The reaction O-H* + Hf(MeCp)2Me(OMe) → O-Hf(MeCp)2(OMe)* + CH4 (Hf(MeCp)2Me(OMe) = methoxo(methyl)bis(methylcyclopentadienyl)hafnium) on native copper oxide modeled as Cu2O(100) with 5.6 bridging OH nm⁻² (at a gas pressure of 10 Pa, in a 1.43 nm² simulation cell) was studied in transition-state theory on HSE06-D3(BJ)//r²SCAN+rVV10 (remark: r2SCAN+rVV10 missed its lab check on sticking probabilities; with estimated vibrations), where its lg(k/s⁻¹) for the reaction starting from the adsorbed state, 250 °C equals 3.8.